a-Hf0.41Zr0.32Al0.27Ox; r²SCAN (remark: a learned potential made the glass); low-frequency dielectric constant: 18.2
a-As–Te–Se (36 at.% As, 40 at.% Te and 24 at.% Se); r²SCAN with HSE06's shift (remark: a learned potential made the glass); n(1550 nm): 3.800
a-Al0.53Ge0.47Ox; r²SCAN+rVV10 (remark: a learned potential made the glass); mass per unit volume: 3.767 g/cm^3; Young's modulus of elasticity: 104 GPa; average number of nearest neighbors per cation: 4.54; average bond distance: 1.801 Å; formation energy E_f: -2.42 eV/atom
a-Ta0.66Hf0.19Nb0.15Ox; r²SCAN with HSE06's shift (remark: a learned potential made the glass); computed Tauc-plot optical bandgap: 4.68 eV; n(633 nm): 2.084
amorphous Ge23As18Sb18Se41; r²SCAN with HSE06's shift (remark: a learned potential made the glass; this method failed a lab check: Tauc gap, between like materials); computed Tauc-plot optical bandgap: 0.892 eV
a-Ge–Si–Te (34 at.% Ge, 30 at.% Si and 36 at.% Te); r²SCAN with HSE06's shift (remark: a learned potential made the glass); n(1550 nm): 4.159
amorphous La51Ta49 oxide; r²SCAN with HSE06's shift (remark: a learned potential made the glass); computed Tauc-plot optical bandgap: 5.13 eV; n(633 nm): 2.061
amorphous Si88Al12 oxynitride with 55% N; r²SCAN+rVV10 (remark: a learned potential made the glass); mass per unit volume: 2.807 g/cm^3; Young's modulus of elasticity: 170 GPa; average number of nearest neighbors per cation: 4.02; average bond distance: 1.716 Å; formation energy E_f: -1.85 eV/atom
a-La0.51Al0.34Zr0.15Ox; r²SCAN (remark: a learned potential made the glass); low-frequency dielectric constant: 21.8
amorphous Sn51Zn32In17 oxide; r²SCAN (remark: a learned potential made the glass); low-frequency dielectric constant: 14.5
amorphous indium tin zinc oxide (In0.72Sn0.22Zn0.06O1.58); r²SCAN with HSE06's shift (remark: a learned potential made the glass); n(633 nm): 2.122
amorphous hafnium silicon oxide (Si/(Hf+Si) = 0.11); r²SCAN+rVV10 (remark: a learned potential made the glass); mass per unit volume: 8.794 g/cm^3; Young's modulus of elasticity: 147 GPa; average number of nearest neighbors per cation: 6.18; average bond distance: 2.074 Å; formation energy E_f: -3.64 eV/atom
amorphous indium tin zinc oxide (In0.8Sn0.15Zn0.05O1.55); r²SCAN+rVV10 (remark: a learned potential made the glass); mass per unit volume: 6.889 g/cm^3; Young's modulus of elasticity: 115 GPa; average number of nearest neighbors per cation: 5.70; average bond distance: 2.148 Å; formation energy E_f: -1.78 eV/atom
amorphous As46Ge20Se34; r²SCAN with HSE06's shift (remark: a learned potential made the glass; this method failed a lab check: Tauc gap, between like materials); computed Tauc-plot optical bandgap: 1.11 eV
a-Nb0.17Al0.11Te0.72Ox; r²SCAN+rVV10 (remark: a learned potential made the glass); mass per unit volume: 5.067 g/cm^3; Young's modulus of elasticity: 50.7 GPa; average number of nearest neighbors per cation: 4.32; average bond distance: 1.934 Å; formation energy E_f: -1.63 eV/atom
a-Zn0.4In0.28Sn0.25Ga0.07Ox; r²SCAN (remark: a learned potential made the glass); low-frequency dielectric constant: 14.4